{"compound": "C14H8S6", "space_group": "P21/c", "system": "P = 4 GPa", "method": "rVV10", "m_e* [m0]": 1.55}
{"compound": "2H-tungsten diselenide", "system": "shear strain of +2.25% between the [11-20] and [1-100] directions", "method": "r2SCAN+rVV10", "remark": "doubtful", "m_e* [m0]": 0.50}
{"compound": "Li4Sr4Bi3Sb", "space_group": "I4mm", "system": "+1.5% uniaxial strain along [100]", "method": "HSE06", "remark": "doubtful", "m_e* [m0]": 0.51}
{"compound": "hexachlorobenzene (C6Cl6)", "method": "LMBJ", "m_e* [m0]": 3.28}
{"compound": "ordered Zr0.5Ti0.5NiSi", "space_group": "P-4m2", "system": "in the unit cell of ZrTiPt2Si2", "method": "PBEsol", "remark": "doubtful", "m_e* [m0]": 0.81}
{"compound": "LiAlO2", "space_group": "P63/mmc", "system": "at 4 GPa", "method": "PBEsol", "m_e* [m0]": 0.48}
{"compound": "C14H14Cl2N2O4Pt", "space_group": "C2/c", "system": "P = 4.5 GPa", "method": "rVV10", "m_e* [m0]": 3.54}
{"compound": "ordered Y2Hf1.5Ti1.5O9", "space_group": "Cm", "method": "HSE06", "m_e* [m0]": 1.12}
{"compound": "Mo2VReS8", "space_group": "Imm2", "system": "under biaxial strain of +2.4% in the (010) plane, other dimensions fixed", "method": "rev-vdW-DF2", "remark": "doubtful: the gap is so narrow that the bands may be inverted", "m_e* [m0]": 0.80}
{"compound": "N (nitrogen)", "space_group": "C2/m", "method": "PBEsol+D3(BJ)", "m_e* [m0]": 2.31}
{"compound": "N-niobium pentoxide", "system": "-3.6% (001) biaxial strain", "method": "r2SCAN+rVV10", "m_e* [m0]": 0.87, "observed": "Nb2O5 (α): electron mass = 4 m_e (oxygen-deficient, n-type, Seebeck effect)"}
{"compound": "InGaWO6", "space_group": "P-31c", "method": "PBEsol", "m_e* [m0]": 1.27}